Within SCAN, cubic CdH<sub>2</sub> (Fm-3m, No. 225) is found to have a near-Fermi-level density of states (DOS, window half-width ≈ 0.2 eV) of 0.269 states/eV per atom and a Fermi-surface average of v<sub>F</sub> of 4.679 10⁵ m/s. tetragonal PbSb<sub>2</sub>Te<sub>4</sub> (I-4m2, No. 119) was studied in revTPSS (remark: doubtful: it includes the strain energy of another functional's geometry), where its formation energy equals -0.1 eV atom⁻¹. Within DFT-PBEsol, orthorhombic B<sub>2</sub>Fe<sub>3</sub>Pd (Fmm2, No. 42) is found to have a total magnetic moment per atom of 1.0 μ_B/atom. tetragonal ordered InAs<sub>0.5</sub>Sb<sub>0.5</sub> (P-4m2, No. 115) was studied in DFT (LDA) (remark: doubtful), where its C44 equals 30.54 GPa, its ν (Hill average) equals 0.306, its Vickers hardness (empirical model) equals 3.513 GPa, its polycrystalline longitudinal sound velocity equals 3.795 km/s, its S-wave velocity of the polycrystalline material equals 2.006 km/s and its Debye temperature from elastic constants equals 213.4 K.